F-terminated amorphous Al2O3 (7.2 F nm⁻²), surface Al atom (bonded to F and 2 O, and to F of the adsorbate; 1.0 Å below the adsorbate-free surface's top heavy atom) beside intact adsorbed WF6, surface concentration Γ = 0.90 nm⁻²
functional: PBEsol ΔSCF on r2SCAN+rVV10 geometries
remark: its lab check passed, but had no case like this; one small patch, and a learned potential made the glass; the surface is metastable, as it has a lower form; its calibration, in a metal, may not carry over; a bond of the surface opens
BE(Al 2p3/2) relative to E_vac of the surface prior to adsorption (single-line experimental calibration): 81.04 eV

clean RuAl(110) surface, surface Al atom (bonded to 6 Ru and 4 Al, and to Cl of the adsorbate; level with the adsorbate-free surface's top heavy atom) beside reacted SiH2Cl2 (split into ClSi (on Ru), 2 × H (on Ru) and Cl (on Al and Ru)), surface concentration Γ = 1.00 nm⁻²
functional: RPBE ΔSCF on r2SCAN+rVV10 geometries
remark: its lab check passed, but had no case like this; its calibration, in a metal, may not carry over; other products may be lower
EB(Al 2p3/2) (EF = 0, calibrated to one experimental line): 72.68 eV